When the Si–Cu complex ($\mathrm{Si_{Hf}}$–$\mathrm{Cu_{i}}$) in m-HfO$_2$ (q = +3) is calculated with r2SCAN (remark: such values missed their lab check, which had only other elements), the Hf 4f E$_B$(defective) − E$_B$(pristine) in the initial-state picture for an atom 3.2 Å from the defect centre is 0.67 eV, the Hf 4f E$_B$(defective) − E$_B$(pristine) in the initial-state picture for an atom 3.3 Å from the defect centre is 0.60 eV, the Hf 4f E$_B$(defective) − E$_B$(pristine) in the initial-state picture for an atom 3.4 Å from the defect centre is 1.02 eV, the Hf 4f E$_B$(defective) − E$_B$(pristine) in the initial-state picture for an atom 3.9 Å from the defect centre is 0.74 eV and the Hf 4f E$_B$(defective) − E$_B$(pristine) in the initial-state picture for an atom 4.1 Å from the defect centre is 0.56 eV.

We ran r2SCAN on the vacancy–H complex ($\mathrm{V_{O}}$–$\mathrm{H_{i}}$) in zircon-type HfSiO$_4$ (q = +1) (remark: such values missed their lab check, which had only other elements; the H fills the vacancy; the frozen core may make Hf's shifts 10 to 20% too large) and found that its Hf 4f E$_B$(defective) − E$_B$(pristine) in the initial-state picture for an atom 2.3 Å from the defect centre is 0.58 eV and its Hf 4f E$_B$(defective) − E$_B$(pristine) in the initial-state picture for an atom 2.5 Å from the defect centre is 0.45 eV.